Calculated properties

According to PET-OMat-S (machine-learned potential), Se substituting for P (site 8 of 8) in In3Al5P8 (Cm) (1 in 16) has a substitutional energy of -0.06 eV.